Simulation summary

the second intermediate in the aqueous cleavage of the Si-N bond of Si(NHSiH3)(NH2)2-NHSiH3 (a cluster model of silicon nitride) by HF with H3O⁺, 3 further explicit waters, etchant at 1 mol/L, its parts already together, associative path; at this point: adduct | B3LYP-D4/C-PCM | Si-N distance (bond to the leaving group) 1.780 Å